{"formula": "KSrCaNF2", "sg": "R3m", "xc": "r2SCAN", "theoretical density [g cm⁻³]": 3.18, "signed distance to the hull of all other phases (positive above) [meV/atom]": 35, "cohesive energy per atom [eV per atom]": 4.27}
{"formula": "cobalt ruthenium phosphide CoRuP2", "sg": "Pmn2_1", "xc": "r2SCAN", "theoretical density [g cm⁻³]": 7.35, "signed distance to the hull of all other phases (positive above) [meV/atom]": 25, "cohesive energy per atom [eV per atom]": 5.01, "electronic DOS g(E_F) [per eV per atom]": 0.24}
{"formula": "yttrium cobalt vanadium oxide Y6CoV5O24", "sg": "F222", "xc": "r2SCAN+U", "theoretical density [g cm⁻³]": 4.27}
{"formula": "iron tin selenide Fe2SnSe5", "sg": "P2_1/c", "xc": "r2SCAN+rVV10", "theoretical density [g cm⁻³]": 6.78, "signed distance to the hull of all other phases (positive above) [meV/atom]": 84, "cohesive energy per atom [eV per atom]": 3.67}
{"formula": "PtInPb", "sg": "F-43m", "xc": "r2SCAN", "theoretical density [g cm⁻³]": 12.08, "signed distance to the hull of all other phases (positive above) [meV/atom]": 24, "cohesive energy per atom [eV per atom]": 4.04, "electronic DOS g(E_F) [per eV per atom]": 0.34}
{"formula": "lutetium oxide Lu8O11", "sg": "P1", "xc": "r2SCAN", "theoretical density [g cm⁻³]": 9.41, "signed distance to the hull of all other phases (positive above) [meV/atom]": 32, "cohesive energy per atom [eV per atom]": 7.16}
{"formula": "intermetallic BaSc4Ru2Pb", "sg": "Cmcm", "xc": "r2SCAN+rVV10", "theoretical density [g cm⁻³]": 6.36, "signed distance to the hull of all other phases (positive above) [meV/atom]": 6, "cohesive energy per atom [eV per atom]": 5.02, "electronic DOS g(E_F) [per eV per atom]": 0.46}
{"formula": "BaPd4Ge12", "sg": "Im-3", "xc": "PBEsol", "theoretical density [g cm⁻³]": 7.33, "signed distance to the hull of all other phases (positive above) [meV/atom]": 56, "electronic DOS g(E_F) [per eV per atom]": 0.47}
{"formula": "zirconium antimonide ZrSb3", "sg": "P2_1/m", "xc": "r2SCAN+D3", "theoretical density [g cm⁻³]": 7.42, "signed distance to the hull of all other phases (positive above) [meV/atom]": 44, "electronic DOS g(E_F) [per eV per atom]": 0.27}
{"formula": "SrCaAlTaO6", "sg": "I-4", "xc": "r2SCAN", "theoretical density [g cm⁻³]": 6.25, "cohesive energy per atom [eV per atom]": 6.60}
{"formula": "cadmium zinc telluride CdZnTe2", "sg": "P-4m2", "xc": "r2SCAN+rVV10", "theoretical density [g cm⁻³]": 5.76, "signed distance to the hull of all other phases (positive above) [meV/atom]": 12, "cohesive energy per atom [eV per atom]": 2.52}
{"formula": "Zr3Zn3N", "sg": "Fd-3m", "xc": "r2SCAN", "theoretical density [g cm⁻³]": 7.29, "signed distance to the hull of all other phases (positive above) [meV/atom]": -23, "cohesive energy per atom [eV per atom]": 4.60, "electronic DOS g(E_F) [per eV per atom]": 0.54}